Simulation summary

At the r2SCAN level, Li3V2O5 (space group P-1) shows a magnetization M of 0.00 μ_B/atom.